Simulation summary

Calculations on Ti10Ge3As3 [P-62m] with r2SCAN+rVV10 yield a shear modulus of 65 GPa and a modulus of elasticity of 168 GPa.

With r2SCAN, we obtain for Al3MgLaO7 [Cmm2, no. 35] a net spin moment of 0.0 μ_B/atom.

With HSEsol, we obtain for VNd8Ag7Cs16Br48 [I4/mmm, no. 139] (remark: 4f moments left out; the magnetic order is undecided) a largest atom-resolved magnetic moment of 3.08 μB and a J_s of 0.02 T.

With r2SCAN+D4, we obtain for BiSb [R3m, no. 160] an E_f of 0.0 eV per atom.

Calculations on a (321)-oriented Ga3Cu5La2 surface [Ibam, no. 72] with r2SCAN yield a γ_surf of 1.1 J m⁻².

With r2SCAN, we obtain for a (010)-oriented ZnCuAgSiTe4 surface [Pc, no. 7] a γ_surf of 0.2 J m⁻².

Calculations on Zr6ZnN4 [Cmcm, no. 63] with r2SCAN+rVV10 yield a mass density of 7.12 g/cm3, a formation energy with respect to competing phases of 18 meV/atom, a cohesive energy of 6.73 eV per atom and a DOS(E_F) of 0.34 per eV per atom.

Calculations on Ti2ErNaO6 [Pmc21, no. 26] with r2SCAN yield a shear modulus of 89 GPa and a modulus of elasticity of 225 GPa.